compound; system; functional; remark; P_⊥(mid-film)/P_⊥(bulk) [%]
a shorted capacitor of polar (Pca21) ZrO2 (001) between W(110) electrodes; 8 cation planes thick, bcc W strained to fit the film, abrupt single-domain model, polarization counted from cubic fluorite, with 1/2 O removed and 1/2 N added for each outermost cation at its top interface, polarized toward the top interface; r²SCAN+rVV10; not checked against measurements; 94
short-circuited TiN(111)/Pca2_1-ZrO₂(001)/TiN(111) heterostructure with each electrode terminated by its Ti plane; 8 cation planes thick, rock-salt TiN strained to fit the film, abrupt single-domain model, polarization counted from cubic fluorite, with 1/2 O removed for each outermost cation at its top interface, polarized toward the top interface; r²SCAN+rVV10; "not checked against measurements; a band edge is near the Fermi level in r2SCAN+rVV10, so carriers may spill into the film"; 85
a shorted capacitor of wurtzite Al0.75Y0.25N (0001) between Zr-ended ZrB2(0001) electrodes; 8 cation planes thick, ordered alloy with zigzag chains of the rarer cation, AlB2-type ZrB2 strained to fit the film, abrupt single-domain model; r²SCAN+rVV10; "not checked against measurements; the electrode is strained by up to 5.6%; carriers spilled into the film in r2SCAN+rVV10, so barriers and fields reflect a pinned band edge, not the interface"; 107
FE Hf₀.₅Zr₀.₅O₂(111) (Pca2_1) between (111)-oriented rhodium plates with no voltage across them; 6 cation planes thick, ordered alloy, fcc Rh strained to fit the film, abrupt single-domain model, polarization counted from cubic fluorite, with 1/2 F added for each outermost cation at its top interface, polarized toward the top interface; r²SCAN+rVV10; "not checked against measurements; the film became distorted at an interface"; 125
metal-ferroelectric-metal stack of (001)-oriented P4mm KNbO₃ and Fe(001) electrodes at zero bias; thickness 17 cation planes, terminated by NbO₂, body-centered cubic iron strained to match the ferroelectric, abrupt junctions, single-domain state; r²SCAN+rVV10; "not checked against measurements; carriers spilled into the film in r2SCAN+rVV10, so barriers and fields reflect a pinned band edge, not the interface"; 61
orthorhombic (Pca2_1) Hf₀.₅Zr₀.₅O₂(001) ferroelectric capacitor with W(110) electrodes at zero bias; 8 cation planes thick, ordered alloy, bcc W strained to fit the film, abrupt single-domain model, polarization counted from cubic fluorite, with Zr in place of all the outermost cations at its top interface, polarized toward the top interface; r²SCAN+rVV10; not checked against measurements; 108
capacitor at V = 0 (film: wurtzite Zn₀.₆₇Mg₀.₃₃O (0001), both electrodes: ZrN (111) with N termination); t_FE = 8 cation layers, ordered alloy (minority-cation zigzag chains), B1-ZrN strained to match the FE, single domain, abrupt electrode/FE interfaces; r²SCAN+rVV10; "not checked against measurements; an electrode reconstructed; a band edge is near the Fermi level in r2SCAN+rVV10, so carriers may spill into the film"; 98
capacitor at V = 0 (film: wurtzite Al₀.₆₇Sc₀.₃₃N (0001), both electrodes: TiN (111) with Ti termination); 8 cation planes thick, ordered alloy with zigzag chains of the rarer cation, rock-salt TiN strained to fit the film, single domain, with 1/3 F added for each outermost cation at its top interface, polarized toward the top interface; r²SCAN+rVV10; "not checked against measurements; the electrode is strained by up to 5.6%"; 103